Calculated properties

CoAuAs<sub>2</sub>S<sub>2</sub> (P2<sub>1</sub>), +3% (010) biaxial strain
functional: PET-OMat-S (machine-learned potential)
energy relative to the unstrained cell: 16.08 meV/atom
mean in-plane stress, positive in tension: 4.762 GPa

MnWO4 (P2/c), +4.5% biaxial strain in the (100) plane
functional: SevenNet-0 (machine-learned potential)
energy relative to the unstrained cell: 25.53 meV/atom
mean in-plane stress, positive in tension: 7.364 GPa

Mo<sub>6</sub>NiRh (Pm-3), +1% (110) biaxial strain
functional: PET-OMAD-S (machine-learned potential)
energy relative to the unstrained cell: 3.275 meV/atom
mean in-plane stress, positive in tension: 3.578 GPa

Ru3Co (P-6m2), +2% biaxial strain in the (0001) plane
functional: PET-OMat-S (machine-learned potential)
energy relative to the unstrained cell: 15.71 meV/atom
mean in-plane stress, positive in tension: 9.267 GPa

thiospinel CuTi2S4 (Fd-3m), -1% biaxial strain in the (001) plane
functional: DFT (LDA)
energy relative to the unstrained cell: 1.602 meV/atom
mean in-plane stress, positive in tension: -1.601 GPa

zinc-blende gallium monoarsenide, -0.75% (110) biaxial strain
functional: GFN1-xTB (tight binding)
energy relative to the unstrained cell: 0.917 meV/atom
mean in-plane stress, positive in tension: -0.817 GPa

NiCo<sub>3</sub>Si<sub>8</sub> (Cmmm), +1.6% biaxial (010) strain at constant perpendicular cell length
functional: CHGNet 0.3.0 (machine-learned potential)
energy relative to the unstrained cell: 6.844 meV/atom
mean in-plane stress, positive in tension: 5.223 GPa

8H-ZnS (P63mc), +1% biaxial strain in the (10-10) plane
functional: PET-MAD-S 1.6 (machine-learned potential)
energy relative to the unstrained cell: 1.714 meV/atom
mean in-plane stress, positive in tension: 1.361 GPa

Li8SrCaB4O12 (P2/m), +3% shear strain between [001] and [010]
functional: MACE-MPA-0 (machine-learned potential)
energy relative to the unstrained cell: 0.909 meV/atom
shear stress: 0.907 GPa

MoSeTe, sheet, +1% biaxial strain in its plane
functional: DFT (PBE)
energy relative to the unstrained cell: 2.435 meV/atom
mean in-plane stress, positive in tension: 1.109 N/m

Ga<sub>2</sub>Al<sub>3</sub>NP<sub>4</sub> (Cm), -1.5% (100) biaxial strain
functional: GFN1-xTB (tight binding)
energy relative to the unstrained cell: 4.125 meV/atom
mean in-plane stress, positive in tension: -2.275 GPa

Cu<sub>2</sub>InGaSe<sub>4</sub> (I-42m), ε_[001] = +2.25%, uniaxial
functional: DFT (PBE)
energy relative to the unstrained cell: 1.561 meV/atom
uniaxial stress, positive in tension: 0.974 GPa